Simulation summary

InGaZnO$_{4}$ (amorphous), O atom (bonded to 1 In, 2 Ga and 1 Zn; to 1 In and 2 Ga without the defect; 2.91 Å from the defect) at interstitial H (charge -1; as H on metal; nearest metals Zn at 1.7 Å, In at 1.9 Å, Zn at 2.7 Å, In at 2.9 Å and Ga at 3.3 Å); r2SCAN meta-GGA (remark: not checked against measurements; a learned potential made the glass; usually not the lowest form at this charge; includes a lasting rearrangement of the glass; without the cell's charged background, about 0.2 eV higher per unit of positive charge; with the core hole its sign may differ); ΔE$_{B}$(O 1s, initial state) with respect to the pristine-film O average: 0.20 eV; change in the atom's initial-state O 1s binding energy on introducing the defect: 0.16 eV